First-principles data

| crystal | space group | system | theory | result |
|---|---|---|---|---|
| TaAl<sub>6</sub> | - | (101) slab, ~8 Å thick ({771} of the parent cubic lattice), outermost Al replaced by Cu | PBEsol | average DOS within approximately ±0.2 eV of the Fermi level 0.580 states/eV per atom |
| La2PtAs2 | P63/mmc | (10-10) surface, 11.3 Å film | r2SCAN+D3(BJ)-ATM+SOC | average DOS within approximately ±0.2 eV of the Fermi level 0.272 states/eV per atom |
| ScZr<sub>4</sub>N<sub>5</sub> | - | (110) slab, ~10 Å thick ({210} of the parent cubic lattice), outermost N replaced by O | rev-vdW-DF2 | average DOS within approximately ±0.2 eV of the Fermi level 0.442 states/eV per atom |
| Ta2WMn | Pmma | (100) surface, 8.9 Å film | HISS+SOC | average DOS within approximately ±0.2 eV of the Fermi level 0.570 states/eV per atom |
| Nb10C7 | C2/m | (110) surface, 9.7 Å film | r²SCAN | average DOS within approximately ±0.2 eV of the Fermi level 0.531 states/eV per atom |
| CaLa<sub>4</sub>Y | P4/mmm | (101)-oriented surface, 10.7 Å thick | PBEsol | average DOS within approximately ±0.2 eV of the Fermi level 1.598 states/eV per atom |
| RuRhAl2 | Fm-3m | - | r²SCAN | average DOS within approximately ±0.2 eV of the Fermi level 0.260 states/eV per atom; Fermi velocity averaged over the Fermi surface 8.925 10⁵ m/s |
| RuRhCoAl | P3m1 | (11-20)-oriented surface, 8.2 Å thick | HISS | average DOS within approximately ±0.2 eV of the Fermi level 0.301 states/eV per atom; spin polarisation in the vicinity of the Fermi level 5.16 %; largest on-site spin moment 2.422 μ_B |
| CaRhZn | Pnma | (010)-oriented surface, 8.7 Å thick | r²SCAN | average DOS within approximately ±0.2 eV of the Fermi level 0.370 states/eV per atom |
| TaMo<sub>6</sub> | R-3 | (11-20)-oriented surface, 5.9 Å thick | WC | average DOS within approximately ±0.2 eV of the Fermi level 1.207 states/eV per atom |
| Heusler YAu<sub>2</sub>In | - | - | PBEsol | average DOS within approximately ±0.2 eV of the Fermi level 0.409 states/eV per atom; Fermi velocity averaged over the Fermi surface 8.591 10⁵ m/s |
| La3CoAl3Sn2 | P-62m | - | HSE06 | average DOS within approximately ±0.2 eV of the Fermi level 0.252 states/eV per atom |
| MoRu3Si2 | - | (110) film, about 8 Å thick (on the ordered crystal's own axes) | HSE06 | average DOS within approximately ±0.2 eV of the Fermi level 0.302 states/eV per atom |
| TaNiAl<sub>2</sub> | P4/mmm | (110)-oriented surface, 4.0 Å thick | HSE03+SOC | average DOS within approximately ±0.2 eV of the Fermi level 0.322 states/eV per atom |
| Mg2Rh3In | P4/mmm | (110) surface, 4.4 Å film | rev-vdW-DF2 | average DOS within approximately ±0.2 eV of the Fermi level 1.470 states/eV per atom |
| Ta3Nb2Fe | Cmmm | - | HSEsol | average DOS within approximately ±0.2 eV of the Fermi level 0.935 states/eV per atom; spin polarisation in the vicinity of the Fermi level 3.16 %; largest on-site spin moment 2.795 μ_B |